HSE06 gives Ba₂Zn₃Ga (Pmm2) (remark: without LO-TO splitting) a maximum zone-center phonon frequency (no LO-TO splitting) of 165 1/cm.